Calculated properties

## monoclinic La4YON4 in C2/m, #12
r²SCAN+rVV10 results
formation energy from the elements: -2.02 eV atom⁻¹

## hexagonal tungsten dioxide in P63/mmc, #194
r²SCAN+rVV10 results
formation energy from the elements: -2.09 eV atom⁻¹
observed: WO2 (monoclinic, P21/c): formation enthalpy -590 kJ/mol

## tetragonal Hf2FeH2 (hafnium iron hydride) in I4/mmm, #139
r²SCAN results
formation energy from the elements: -0.38 eV atom⁻¹

## LaSi2 in P4332
r²SCAN results
formation energy from the elements: -0.50 eV atom⁻¹
observed: LaSi2 (I41/amd): formation enthalpy -183 kJ/mol (298 K)

## InAlN2 in Pna21
r²SCAN results
formation energy from the elements: -0.86 eV atom⁻¹

## MnReO5 in P21/c
r²SCAN results
formation energy from the elements: -1.81 eV atom⁻¹

## hexagonal Pr-Pt-Sn compound PrPtSn in P-62m, #189
r²SCAN results
formation energy from the elements: -1.13 eV atom⁻¹

## triclinic La8Ti7IrNb7WO48 in P1, #1
r²SCANh results
formation energy from the elements: -3.29 eV atom⁻¹

## rhombohedral SrLaAlGeO6 in R3, #146
r²SCAN results
formation energy from the elements: -3.05 eV atom⁻¹

## triclinic MgAl2Si10O24 in P1, #1
GGA-PBEsol results
formation energy from the elements: -2.81 eV atom⁻¹

## KSr2NF2 in P-3m1
r²SCAN results
formation energy from the elements: -2.36 eV atom⁻¹

## orthorhombic Ba6Y6RhPd24Zn8 in Amm2, #38
r²SCAN results
formation energy from the elements: -0.71 eV atom⁻¹

## tetragonal Na4RhH4F in I4/m, #87
r²SCAN results
formation energy from the elements: -0.67 eV atom⁻¹

## monoclinic HfZr2O6 (hafnium zirconium oxide) in P21/c, #14
HSE results
formation energy from the elements: -3.61 eV atom⁻¹

## cubic Ca4ZrN4 (calcium zirconium nitride) in P-43m, #215
r²SCANh results
formation energy from the elements: -0.71 eV atom⁻¹

## PdSn in Pnma
r²SCAN results
formation energy from the elements: -0.51 eV atom⁻¹